Calculated properties

Calculations on 3C-GaP(110) (thickness t = 3.8 Å) with PBE+D4 yield a conduction band minimum below the vacuum level of 3.77 eV. When it is measured, the electron affinity is 3.45 eV (single crystal, (110) face, cleaved surface, approximate preliminary value, photoemission).
With GGA-PBEsol, we obtain for a slab cut parallel to the (11-20) plane of ordered Cd0.5Hg0.5Te (~9 Å thick ({110} of the parent cubic lattice), outermost Te replaced by S) a conduction band minimum below the vacuum level of 4.89 eV.
Calculations on a sheet of 3R-MoS2 (R3m) (5 layers) with LDA (remark: doubtful) yield a conduction band minimum below the vacuum level of 4.62 eV. Measurements on MoS2 (P63/mmc) find an electron affinity of 4 eV.
With r²SCAN+D3(BJ), we obtain for a nanosheet of 3R-WS2 (thickness of 3 layers) (remark: doubtful) a conduction band minimum below the vacuum level of 4.04 eV.
With HSE06@PBE, we obtain for ordered In0.5Al0.5N(11-20) (P3m1) (thickness t = 5.0 Å) a conduction band minimum below the vacuum level of 4.25 eV.
With LDA, we obtain for a sheet of GeSb2S2Te2 (R3m) (2 layers) (remark: doubtful) a conduction band minimum below the vacuum level of 6.13 eV.
With GGA-PBEsol, we obtain for C1 Ge1 Si4(100) (Imm2) (thickness t = 3.6 Å) a conduction band minimum below the vacuum level of 4.17 eV.
With GGA-PBE, we obtain for C1 Li1(100) (Immm) (thickness t = 9.1 Å) a conduction band minimum below the vacuum level of 2.72 eV.
Calculations on ordered PbS0.8Se0.2(100) (C2/m) (thickness t = 12.3 Å) with r²SCAN yield a conduction band minimum below the vacuum level of 3.72 eV.
With HSE, we obtain for a nanosheet of S1 Se1 Sn1 (P2_1/m) (1L) a conduction band minimum below the vacuum level of 5.02 eV.
With rev-vdW-DF2, we obtain for a nanosheet of Ge2 S5 Sc2 (P-3m1) (1L) a conduction band minimum below the vacuum level of 5.21 eV.
Calculations on a nanosheet of S1 Se5 Sn3 (R3) (thickness of 2 layers) with LDA (remark: doubtful) yield a conduction band minimum below the vacuum level of 5.55 eV.
With GGA-PBEsol, we obtain for a nanosheet of Ge1 Sb2 Se2 Te2 (remark: doubtful) a conduction band minimum below the vacuum level of 5.42 eV.
Calculations on the (010) surface of Pb2TiSnO6 (Amm2) (8.0 Å film) with GGA-PBE yield a conduction band minimum below the vacuum level of 3.13 eV.
Calculations on a slab cut parallel to the (11-20) plane of ordered InP0.5Sb0.5 (~9 Å thick ({110} of the parent cubic lattice), outermost Sb replaced by As) with revPBE+D3(BJ) yield a conduction band minimum below the vacuum level of 3.95 eV.
Calculations on the (11-20) surface of Ga2NP (P3m1) (3.6 Å film) with LDA yield a conduction band minimum below the vacuum level of 3.37 eV.